First-principles data

NiO2 (No. 227) (temperature: 300, grain: 50) was studied in Boltzmann equation in PET-MAD, on a structure that the potential relaxed and DFT didn't, where its relative coherence contribution to the lattice thermal conductivity at 300 K (BTE, machine-learned potential) equals 1.00 %, its τ_4ph⁻¹/τ_tot⁻¹ for heat-carrying phonons at T = 300 K (machine-learned potential, Boltzmann equation) equals 2.0 %, its phonon mean free path at 50% cumulative lattice thermal conductivity at 300 K (BTE, machine-learning potential) equals 224.7 nm, its κL along a at 300 K (MLIP, BTE) equals 97.73 W/m·K, its bb component of the lattice thermal conductivity tensor at 300 K (BTE with MLIP force constants) equals 97.73 W/m·K and its phonon thermal conductivity along the c axis at 300 K from the BTE with an ML potential equals 97.73 W/m·K.